tetragonal Sr-Ni-Ga compound SrNiGa₃ (I4mm, #107) by r2SCAN meta-GGA -> volume 19 Å³ per atom
rhombohedral Zr-Nb-Co compound Zr₃NbCo₈ (R3m, #160) by r2SCAN meta-GGA -> volume 14 Å³ per atom